First-principles data

CsTlTe [P3m1] was studied in PET-MAD-S 1.6 (machine-learned potential), where its elastic stiffness constant C44 equals 11.78 GPa, its ν_VRH equals 0.304, its longitudinal wave velocity of the polycrystalline aggregate equals 1.984 km s⁻¹, its aggregate shear-wave velocity VS equals 1.052 km s⁻¹ and its ΘD (elastic) equals 97.75 K.

WRuNi2 [P4/mmm] was studied in MACE-MPA-0 (machine-learned potential), where its elastic stiffness constant C44 equals 150.3 GPa, its ν_VRH equals 0.300, its longitudinal wave velocity of the polycrystalline aggregate equals 5.646 km s⁻¹, its aggregate shear-wave velocity VS equals 3.018 km s⁻¹ and its ΘD (elastic) equals 429.8 K.

V3Mo3Sb2 [R32] was studied in PET-OMAD-S (machine-learned potential), where its elastic stiffness constant C44 equals 121.3 GPa, its ν_VRH equals 0.271, its longitudinal wave velocity of the polycrystalline aggregate equals 6.137 km s⁻¹, its aggregate shear-wave velocity VS equals 3.438 km s⁻¹ and its ΘD (elastic) equals 459.1 K.

LaIr2PdAl4 [R-3m] was studied in PET-OMAD-S (machine-learned potential), where its elastic stiffness constant C44 equals 58.01 GPa, its ν_VRH equals 0.282, its longitudinal wave velocity of the polycrystalline aggregate equals 4.681 km s⁻¹, its aggregate shear-wave velocity VS equals 2.580 km s⁻¹ and its ΘD (elastic) equals 331.5 K.

RaPo3 [P4/mbm] was studied in PET-MAD-S 1.6 (machine-learned potential), where its elastic stiffness constant C44 equals 16.30 GPa, its ν_VRH equals 0.277, its longitudinal wave velocity of the polycrystalline aggregate equals 2.389 km s⁻¹, its aggregate shear-wave velocity VS equals 1.326 km s⁻¹ and its ΘD (elastic) equals 127.3 K.

Within PET-OMAD-S (machine-learned potential), CuZn2Al [I4/mmm] is found to have an elastic stiffness constant C44 of 13.49 GPa, a ν_VRH of 0.419, a longitudinal wave velocity of the polycrystalline aggregate of 4.534 km s⁻¹, an aggregate shear-wave velocity VS of 1.697 km s⁻¹ and a ΘD (elastic) of 240.8 K.

Ti4In2C [I41/amd] was studied in PET-OMat-S (machine-learned potential), where its elastic stiffness constant C44 equals 55.36 GPa, its ν_VRH equals 0.279, its longitudinal wave velocity of the polycrystalline aggregate equals 5.602 km s⁻¹, its aggregate shear-wave velocity VS equals 3.103 km s⁻¹ and its ΘD (elastic) equals 403.9 K.

SnSiCo6Ge4 [P6/mmm] was studied in PET-OMat-S (machine-learned potential), where its elastic stiffness constant C44 equals 83.36 GPa, its highest zone-center phonon frequency of the computed cell equals 368.6 cm⁻¹, its ν_VRH equals 0.261, its longitudinal wave velocity of the polycrystalline aggregate equals 6.050 km s⁻¹, its aggregate shear-wave velocity VS equals 3.441 km s⁻¹ and its ΘD (elastic) equals 470.4 K.

Sc2Cu2Sn [P4/mbm] was studied in PET-MAD-S 1.6 (machine-learned potential), where its elastic stiffness constant C44 equals 57.30 GPa, its ν_VRH equals 0.304, its longitudinal wave velocity of the polycrystalline aggregate equals 4.571 km s⁻¹, its aggregate shear-wave velocity VS equals 2.425 km s⁻¹ and its ΘD (elastic) equals 308.3 K.

Mg2Ir2Si [P4/mbm] was studied in MACE-MPA-0 (machine-learned potential), where its elastic stiffness constant C44 equals 37.70 GPa and its ν_VRH equals 0.386.

MgCu2Se2 [R-3m] was studied in MACE-MPA-0 (machine-learned potential), where its elastic stiffness constant C44 equals 25.72 GPa, its ν_VRH equals 0.318, its longitudinal wave velocity of the polycrystalline aggregate equals 4.452 km s⁻¹, its aggregate shear-wave velocity VS equals 2.302 km s⁻¹ and its ΘD (elastic) equals 290.4 K.

Within MACE-MPA-0 (machine-learned potential), Hf5Mn4Ga [P4/mmm] is found to have an elastic stiffness constant C44 of 70.69 GPa, a ν_VRH of 0.286, a longitudinal wave velocity of the polycrystalline aggregate of 4.230 km s⁻¹, an aggregate shear-wave velocity VS of 2.316 km s⁻¹ and a ΘD (elastic) of 302.1 K.

Within PET-OMat-S (machine-learned potential), LaPd4Ge2 [P42/mnm] is found to have an elastic stiffness constant C44 of 56.77 GPa, a ν_VRH of 0.345, a longitudinal wave velocity of the polycrystalline aggregate of 4.360 km s⁻¹, an aggregate shear-wave velocity VS of 2.121 km s⁻¹ and a ΘD (elastic) of 270.2 K.

Within PET-OMAD-S (machine-learned potential), Rb2PdH4 [I4/mmm] is found to have an elastic stiffness constant C44 of 6.43 GPa, a ν_VRH of 0.261, a longitudinal wave velocity of the polycrystalline aggregate of 2.718 km s⁻¹, an aggregate shear-wave velocity VS of 1.545 km s⁻¹ and a ΘD (elastic) of 186.8 K.

Within PET-OMat-S (machine-learned potential), V5Pt4Ni [P4/mmm] is found to have an elastic stiffness constant C44 of 143.8 GPa, a ν_VRH of 0.273, a longitudinal wave velocity of the polycrystalline aggregate of 5.420 km s⁻¹, an aggregate shear-wave velocity VS of 3.027 km s⁻¹ and a ΘD (elastic) of 417.7 K.

Within SevenNet-0 (machine-learned potential), Hf3ZrN4 [P63/mmc] is found to have an elastic stiffness constant C44 of 117.8 GPa and a ν_VRH of 0.336.

Within SevenNet-l3i5 (machine-learned potential), Zr2Co2Au [P4/mbm] is found to have an elastic stiffness constant C44 of 44.29 GPa, a ν_VRH of 0.376, a longitudinal wave velocity of the polycrystalline aggregate of 4.471 km s⁻¹, an aggregate shear-wave velocity VS of 1.995 km s⁻¹ and a ΘD (elastic) of 262.9 K.

PdNi4 [I4/m] was studied in EAM (force field), where its elastic stiffness constant C44 equals 96.27 GPa, its ν_VRH equals 0.328, its longitudinal wave velocity of the polycrystalline aggregate equals 5.096 km s⁻¹, its aggregate shear-wave velocity VS equals 2.581 km s⁻¹ and its ΘD (elastic) equals 378.5 K.

Sc6WSb2 [P-62m] was studied in DFT-PBEsol, where its elastic stiffness constant C44 equals 58.38 GPa, its ν_VRH equals 0.253, its longitudinal wave velocity of the polycrystalline aggregate equals 4.925 km s⁻¹, its aggregate shear-wave velocity VS equals 2.834 km s⁻¹ and its ΘD (elastic) equals 333.6 K.

Co5Pt4Ni4 [I4/m] was studied in EAM (force field), where its elastic stiffness constant C44 equals 86.08 GPa, its ν_VRH equals 0.370, its longitudinal wave velocity of the polycrystalline aggregate equals 4.424 km s⁻¹, its aggregate shear-wave velocity VS equals 2.011 km s⁻¹ and its ΘD (elastic) equals 295.4 K.

TiTa8 [I4/mmm] was studied in PET-MAD-S 1.6 (machine-learned potential), where its elastic stiffness constant C44 equals 44.63 GPa, its ν_VRH equals 0.399, its longitudinal wave velocity of the polycrystalline aggregate equals 3.335 km s⁻¹, its aggregate shear-wave velocity VS equals 1.368 km s⁻¹ and its ΘD (elastic) equals 175.8 K.

Within PET-OMat-S (machine-learned potential), Ir4CoAl5 [P4/mmm] is found to have an elastic stiffness constant C44 of 126.3 GPa, a ν_VRH of 0.275, a longitudinal wave velocity of the polycrystalline aggregate of 5.548 km s⁻¹, an aggregate shear-wave velocity VS of 3.092 km s⁻¹ and a ΘD (elastic) of 432.6 K.

Within MACE-MPA-0 (machine-learned potential), Ni6TiSi4 [P-6m2] is found to have an elastic stiffness constant C44 of 93.80 GPa, a highest zone-center phonon frequency of the computed cell of 386.5 cm⁻¹, a ν_VRH of 0.322, a longitudinal wave velocity of the polycrystalline aggregate of 6.281 km s⁻¹, an aggregate shear-wave velocity VS of 3.216 km s⁻¹ and a ΘD (elastic) of 468.3 K.

Within PET-MAD-S 1.6 (machine-learned potential), ZrIr2In [I4/mmm] is found to have an elastic stiffness constant C44 of 96.91 GPa, a ν_VRH of 0.300, a longitudinal wave velocity of the polycrystalline aggregate of 4.710 km s⁻¹, an aggregate shear-wave velocity VS of 2.516 km s⁻¹ and a ΘD (elastic) of 324.6 K.

CaYAsS [R3m] was studied in DFT-PBEsol, where its elastic stiffness constant C44 equals 53.15 GPa, its ν_VRH equals 0.221, its longitudinal wave velocity of the polycrystalline aggregate equals 5.513 km s⁻¹, its aggregate shear-wave velocity VS equals 3.301 km s⁻¹ and its ΘD (elastic) equals 380.4 K.

Within SevenNet-0 (machine-learned potential), CdAl4Sb4S [R3m] is found to have an elastic stiffness constant C44 of 14.83 GPa, a ν_VRH of 0.344, a longitudinal wave velocity of the polycrystalline aggregate of 4.109 km s⁻¹, an aggregate shear-wave velocity VS of 2.006 km s⁻¹ and a ΘD (elastic) of 217.3 K.

Within SevenNet-0 (machine-learned potential), Hf5Si4 [P63/mcm] is found to have an elastic stiffness constant C44 of 45.51 GPa and a ν_VRH of 0.325.

BaAl2Sn2 [I4/mmm] was studied in PET-OMat-S (machine-learned potential), where its elastic stiffness constant C44 equals 6.45 GPa, its ν_VRH equals 0.384, its longitudinal wave velocity of the polycrystalline aggregate equals 3.174 km s⁻¹, its aggregate shear-wave velocity VS equals 1.378 km s⁻¹ and its ΘD (elastic) equals 151.4 K.

Within SevenNet-l3i5 (machine-learned potential), Co4FeNi3 [P-6m2] is found to have an elastic stiffness constant C44 of 65.47 GPa, a highest zone-center phonon frequency of the computed cell of 296.9 cm⁻¹, an alloy formation enthalpy from the P-6m2 parent compounds CoNi and CoFe of 4.852 meV atom⁻¹, a ν_VRH of 0.326, a longitudinal wave velocity of the polycrystalline aggregate of 5.672 km s⁻¹ and an aggregate shear-wave velocity VS of 2.881 km s⁻¹.

Within PET-MAD-S 1.6 (machine-learned potential), BaMgAu2Ga [I-4m2] (remark: doubtful: it relaxed to a cell whose proportions differ from the given one's by over 8%) is found to have an elastic stiffness constant C44 of 26.17 GPa, a ν_VRH of 0.363, a longitudinal wave velocity of the polycrystalline aggregate of 3.084 km s⁻¹, an aggregate shear-wave velocity VS of 1.431 km s⁻¹ and a ΘD (elastic) of 166.8 K.

Within DFT-PBEsol, TaRu2In [P4/mmm] is found to have an elastic stiffness constant C44 of 104.2 GPa, a ν_VRH of 0.317, a longitudinal wave velocity of the polycrystalline aggregate of 5.163 km s⁻¹, an aggregate shear-wave velocity VS of 2.675 km s⁻¹ and a ΘD (elastic) of 354.9 K.

Within MACE-MPA-0 (machine-learned potential), CaPdAlSi2 [I-4m2] is found to have an elastic stiffness constant C44 of 39.31 GPa, a ν_VRH of 0.306, a longitudinal wave velocity of the polycrystalline aggregate of 5.984 km s⁻¹, an aggregate shear-wave velocity VS of 3.164 km s⁻¹ and a ΘD (elastic) of 404.9 K.